First-principles data

Within DFT (r2SCAN), ZnGaAlSe4 (I-4) is found to have a vibrational free energy at 50 K of 32 meV per atom, a vibrational free energy at 100 K of 28 meV per atom, a vibrational free energy at 200 K of 9 meV per atom, a vibrational free energy at 298 K of -22 meV per atom, a vibrational free energy at 600 K of -156 meV per atom and a vibrational free energy at 1000 K of -394 meV per atom.